Computed values

Crystal, Space group, Functional, Remark, "E_mix (ref. Sr2CoMoO6 and Ca2CoMoO6, both I4/m) [meV/atom]"
tetragonal Ca1 Co1 Mo1 O6 Sr1, "I-4, #82", r2SCAN, doubtful: the cell and its end members may not have kept one structure, 4.683